BrCl3Fr3Na in Amm2 was studied in mBEEF, where its calculated smallest direct gap equals 4.522 eV.

Experimentally, CdSe (F-43m) has a band gap of 1.7 eV (sphalerite, 300 K, direct). zinc-blende CdSe in F-43m was studied in r²SCAN, where its calculated smallest direct gap equals 1.024 eV.